compound & space group & method & result & observed \\
\hline
YMn₄Th₃N₈ & P4/mmm & r²SCAN & volume 12.8 Å³/atom & - \\
CrReO₄ & Cmmm & r2SCAN+U & computed band gap 0.00 eV & - \\
Rb₅Nb₄VO₁₅ & P1 & r2SCAN+rVV10 & formation energy -2.70 eV/atom & - \\
V₂GeC & P6₃/mmc & r²SCAN & density 6.60 g/cm³; cohesive energy 5.75 eV/atom; states at Fermi level 0.621 per eV per atom & density 6.49 g/cm³ (theoretical density from lattice parameters) \\
NaNb₃O₆ & Immm & r²SCAN & states at Fermi level 0.104 per eV per atom & - \\
LuBiSe₃ & Pnma & HSE & computed band gap 1.87 eV & - \\
TlCrS₂ & R3m & r²SCAN & density 6.42 g/cm³; energy above competing phases 10 meV/atom; cohesive energy 3.71 eV/atom & - \\
cadmium hydroxide & Cm & r2SCAN+D4 & magnetic moment 0.00 μB/atom & - \\
Li₂LuTl & Fm3̄m & r²SCAN & magnetic moment 0.00 μB/atom & - \\
Sr₃BiO₃Cl₃ & Pnma & r2SCAN+rVV10 & density 4.77 g/cm³; energy above competing phases -35 meV/atom; cohesive energy 4.78 eV/atom & - \\
Co₂CrCl₆ & C2/m & r2SCAN+U+rVV10 & formation energy -1.14 eV/atom & - \\
Sr₂CuAuAs₂ & Pmma & r2SCAN+rVV10 & density 6.99 g/cm³; energy above competing phases 3 meV/atom; cohesive energy 3.99 eV/atom & - \\